Compound & Case & Functional & Remark & Stable charge across the gap of 4H-SiC [e] \\
\hline
a C dangling bond (backed by three Si) with added F near the interface of SiO2 on the polar faces of 4H-SiC & 1.0 Å into the 4H-SiC from interface 2, the C face, (000-1), of 4H-SiC against SiO2 & r²SCAN & one site in one model; shallow levels aren't counted; a lower structure may be missing & 0.00 \\